DFT results

Calculations on Si_C in rhombohedral C2 Mg1 O6 Sr1 (space group R-3) (1 out of 8) with HSE06 yield a calculated width of the largest electronic gap close to E_F of 6.481 eV and a calculated E_LUMO − E_HOMO of 6.481 eV.
With r²SCAN, we obtain for Se_In (site 1 of 2) in super-Cmcm InSb (1 out of 12) a N(E) within ~0.4 eV of E_F of 0.372 states/eV per atom.
With HISS, we obtain for a (100)-oriented tetragonal Pb1 Se2 Sn1 surface (space group P4/nmm) (4.4 Å slab) a VBM depth below vacuum of 5.28 eV.
With r²SCAN+SOC, we obtain for a (100)-oriented orthorhombic S2 Sc3 Se1 surface (space group Immm) (5.5 Å slab) a WF of 2.82 eV.
With WC, we obtain for the (10-11) surface of Pt2NiSi4 (space group R-3m) (9.7 Å film) a WF of 4.82 eV.
With HSE06, we obtain for a (010)-oriented monoclinic In4 N5 Sc1 surface (space group Cm) (5.3 Å slab) an EA of 3.76 eV.
Calculations on rhombohedral C4 Nb1 Ta2 V1 (space group R-3m) with r²SCAN yield a lattice parameter along the a axis of 3.118 angstrom and a c of 30.33 angstrom.
With HISS, we obtain for a (001)-oriented monoclinic Cu1 Sb1 Se3 Sn1 surface (space group P21/m) (8.7 Å slab) a calculated E_g (direct) of 1.161 eV.
Calculations on a neutral Ba vacancy (site 2 of 3) in Ba7BiSb2O2 (space group I4/mmm) (24-atom cell, from the pure elements) with GAM (remark: doubtful: it includes the strain energy of another functional's geometry) yield a formation enthalpy of 0.65 eV.
With LDA, we obtain for S substituting for Sb in Ga4SnSb2Se (space group I-42m) (1 in 8) (remark: doubtful: it includes the strain energy of another functional's geometry) a ΔE_sub of -0.39 eV.
With HSE06, we obtain for the (001) surface of Sc5TiIn6 (space group Immm) (13.3 Å film) a calculated band gap of 0.00 eV.
Calculations on triclinic Cd4 S4 Se1 Zn1 (space group P1) with PET-MAD-S 1.6 (machine-learned potential) yield an average volume per atom of 24.7 Å³/atom.
With revTPSS, we obtain for trigonal Cl6 K1 Li1 Pd1 (space group P312) a calculated width of the largest electronic gap close to E_F of 1.706 eV and a calculated E_LUMO − E_HOMO of 1.706 eV.
Calculations on Mg3Ni5O8 (space group R-3m) with HSE06 (remark: not the ground state) yield a calculated width of the largest electronic gap close to E_F of 3.564 eV, a calculated E_LUMO − E_HOMO of 3.564 eV and a maximum site-projected spin moment of 1.758 Bohr magnetons.
Calculations on hexagonal Cr1 Hf6 Sn2 (space group P-62m) with r²SCAN yield an average volume per atom of 20.8 Å³/atom.
Calculations on Si_P (next to 3 Al and 1 Ga) in rhombohedral Al2 Ga1 In1 P4 (space group R3m) (1 out of 16) with r²SCAN (remark: doubtful: the moment doesn't fit the electron count, so bands are partly filled on this k-mesh) yield a total magnetization of the cell of 0.567 Bohr magnetons and a maximum site-projected spin moment of 0.109 Bohr magnetons.
Calculations on F_O (3-fold site) in orthorhombic Cs1 N1 O3 Os1 (space group Pnma) (1 out of 12) with r²SCAN+D3(BJ)-ATM yield a total magnetization of the cell of 1 Bohr magnetons and a maximum site-projected spin moment of 0.306 Bohr magnetons.
With LDA, we obtain for Bi_Ge in rhombohedral Ge2 Ir1 Ni1 Si2 (space group R-3m) (1 out of 8) (remark: doubtful: it includes the strain energy of another functional's geometry) a ΔE_sub of 1.72 eV.
Calculations on the (100) surface of Zr4N3 (space group I4/mmm) (9.1 Å film) with LDA yield a N(E) within ~0.2 eV of E_F of 0.563 states/eV per atom.
With HSE06, we obtain for a (100)-oriented monoclinic As1 Cs1 F4 surface (space group C2) (19.0 Å slab) a mean NN distance of 2.023 angstrom, a separation of the film's two opposite outermost atomic planes of 17.75 angstrom and a closest atom–atom distance of 1.747 angstrom.
Calculations on a neutral Pt vacancy (next to 4 Ga and 8 Pt) in NbPt6Ga (space group P4/mmm) (32-atom cell, from the pure elements) with r²SCAN yield a formation enthalpy of 1.12 eV.
Calculations on Fe_Nb in a sheet of Nb1 Te2 (1 out of 12) with r²SCAN (remark: doubtful: the cells may be in different spin or electronic states, so their differences needn't come from the stated change) yield a ΔE_sub of 0.82 eV.
With PET-OMat-S (machine-learned potential), we obtain for In substituting for Ca in CaScAuSe3 (space group P21/m) (1 in 4) a ΔE_sub of 3.33 eV.
With HSE12, we obtain for CdHg3Mg2O6 (space group P1) a calculated band gap of 1.53 eV.
With HSE06, we obtain for a (0001)-oriented hexagonal Am1 Cl3 surface (space group P63/m) (6.2 Å slab) a maximum site-projected spin moment of 6.058 Bohr magnetons.
Calculations on a neutral S vacancy (site 5 of 5) in W3VS5Se3 (space group P3m1) (36-atom cell) with PBEsol+DMFT yield a largest paramagnetic-state d-shell local moment at long times of 0.513 Bohr magnetons and a maximum instantaneous local moment of a d shell of 1.841 Bohr magnetons.
With PBEsol, we obtain for Zn_In (site 2 of 2) in trigonal In3 N2 Sc9 (space group P-3m1) (1 out of 6) a ΔE_sub of 0.76 eV.
With PBEsol, we obtain for orthorhombic Ni1 Sc1 Si3 (space group Cmmm) a N(E) within ~0.2 eV of E_F of 0.265 states/eV per atom.
Calculations on Ge_Al (5-fold site) in tetragonal Al3 Ba1 Zn1 (space group I4mm) (1 out of 15) with mTASK yield a N(E) within ~0.4 eV of E_F of 0.253 states/eV per atom.
Calculations on hexagonal Mo1 Nb1 Si1 (space group P-62m) with r²SCAN yield a calculated band gap of 0.00 eV.
Calculations on a neutral F interstitial in Cd4Zn4SSe7 (space group P3m1) (48-atom cell, from the pure elements) with mBEEF (remark: doubtful: it includes the strain energy of another functional's geometry) yield a formation enthalpy of -1.50 eV.
Calculations on tetragonal Ag8 P1 (space group I4/mmm) with PBEsol yield an elastic stiffness coefficient c33 of 139.2 GPa, an elastic stiffness coefficient c44 of 45.71 GPa, a VRH Poisson's ratio of 0.390, a polycrystalline longitudinal elastic wave velocity v_l of 3.958 km s⁻¹, an aggregate shear-wave velocity V_S of 1.683 km s⁻¹ and an elastic-constant Debye temperature T_D of 222.7 K.